compound, space group, system, functional, remark, full width at half maximum of the emission band at 0 K for hole capture at charge 0 [eV]
monoclinic hafnia, "P21/c, No. 14", "interstitial Ti atom (Ti_i), N↑ − N↓ equivalent to 1 μB at q = +1 and 0 μB at q = 0", r2SCAN meta-GGA, the spin is unsure; the host also self-traps holes; such values missed their lab check, 0.45